DFT results

crystal; space group; system; experiment; functional; remark; result
MgHgZn2S4; P3m1; -; -; GGA-PBEsol; -; "calculated widest DOS gap near the Fermi level EF 0.780 eV; calculated energy gap between occupied and unoccupied states 0.780 eV"
GST225; Cm; -; Ge2Sb2Te5 (amorphous): optical gap = 0.7 eV (approximate); HSE06@PBE; doubtful; calculated band gap 0.44 eV
(110)-oriented zinc-blende SiGe surface; -; 11.8 Å film with H-terminated surfaces; -; LDA; -; electron affinity χ 3.70 eV
WSSe; -; nanosheet; -; HSE06; -; "calculated widest DOS gap near the Fermi level EF 2.265 eV; calculated energy gap between occupied and unoccupied states 2.265 eV"
W2MoTe3SSe2; -; sheet; -; revTPSS; -; ΔEf -0.40 eV/atom
(100)-oriented Al3P2As surface; Imm2; t_film = 7.8 Å; -; HSE06; -; calculated band gap 2.03 eV
WMoN2; P63/mmc; neutral vacancy on the W sublattice, supercell of 32 atoms; -; GGA-PBEsol; -; DOS near EF (about ±0.4 eV) 0.344 states/eV per atom
Ge2Si3; Cm; P substituting for Si (site 4 of 6), 1 in 18; -; GGA-PBE; -; calculated energy gap between occupied and unoccupied states 0.000 eV
Cs2AgYF6; Fm-3m; neutral vacancy on the Y sublattice, supercell of 40 atoms; -; MS2; doubtful: the moment doesn't fit the electron count, so bands are partly filled on this k-mesh; "total magnetization of the cell 2.826 Bohr magnetons; maximum site-projected spin moment 0.586 Bohr magnetons"
PtNiGeSi; P21/m; -; -; r2SCAN+rVV10; -; DOS near EF (about ±0.4 eV) 0.352 states/eV per atom
SnSi3O8; C2; neutral Si vacancy (site 2 of 2), 24-atom cell, from the pure elements; -; PBE+D3; doubtful: it includes the strain energy of another functional's geometry; E_form 14.91 eV
Ni4Si3Ge; Pm; -; -; GGA-PBEsol; doubtful: it includes the strain energy of another functional's geometry; NiGe–NiSi mixing energy (Pnma endmembers as reference) 7.064 meV atom⁻¹